Computed values

Q: What does r2SCAN+D3(BJ) give for Cu$_2$VTe$_3$Se (Cm)?
A: The power reflection coefficient at 589 nm is 35.46 %, the real part of the complex refractive index at 589 nm is 3.017, the optical extinction coefficient at a wavelength of 589 nm is 1.601, the real part of the complex refractive index at 193 nm is 2.037 and the optical extinction coefficient at a wavelength of 193 nm is 1.395.